Task: estimate the r2SCAN+rVV10 result for B4C (space group Cm).
Answer: formation enthalpy -0.1 eV per atom
In experiments on B4C (R-3m), the formation enthalpy is -0.147 eV/atom (298.15 K).

Q: What does HSE give for Sn5W8O22 (space group P63/m)?
A: The formation enthalpy is -1.8 eV per atom.

Q: What does r²SCAN give for Ni4Zn3Si (space group Im-3m)?
A: The formation enthalpy is -0.3 eV per atom.

Task: estimate the r²SCAN result for NiTeO4 (space group P21/c).
Answer: formation enthalpy -1.1 eV per atom

Task: estimate the r²SCAN result for Mg3Ga3Al (space group Imm2).
Answer: formation enthalpy -0.1 eV per atom

Task: estimate the r2SCAN+rVV10 result for B3 CaTe.
Answer: formation enthalpy -1.6 eV per atom
Experimentally, CaTe (B1, Fm-3m) has a formation enthalpy of -263.6 kJ/mol, or -1.366 eV/atom (298.15 K).

Task: estimate the r2SCAN0 result for CdF2 (space group P42/mnm).
Answer: formation enthalpy -2.5 eV per atom
Experimentally, CdF2 (Fm-3m) has a formation enthalpy of -700.4 kJ/mol (298 K, fluorine bomb calorimetry).

Task: estimate the HSE result for Li2BaGeTe4 (space group I-42m).
Answer: formation enthalpy -1.0 eV per atom

Q: What does r2SCAN+rVV10 give for K2Te3 (space group Pnma)?
A: The formation enthalpy is -0.9 eV per atom.

Task: estimate the r²SCAN result for ZnScGaO4 (space group R3m).
Answer: formation enthalpy -2.6 eV per atom

Task: estimate the r²SCAN result for Ca2CuGe2 (space group C2/m).
Answer: formation enthalpy -0.6 eV per atom

Task: estimate the HSE result for YInN2 (space group Pna21).
Answer: formation enthalpy -0.8 eV per atom

Task: estimate the r²SCAN result for SrPt3O6 (space group Cmmm).
Answer: formation enthalpy -1.2 eV per atom

Q: What does r²SCAN give for Ga3AlP4 (space group I-42m)?
A: The formation enthalpy is -0.6 eV per atom.

Q: What does r2SCAN+rVV10 give for LaBi2O4I (space group P4/mmm)?
A: The formation enthalpy is -2.1 eV per atom.

Task: estimate the r2SCAN+rVV10 result for Mg4CdSe5 (space group R3m).
Answer: formation enthalpy -1.3 eV per atom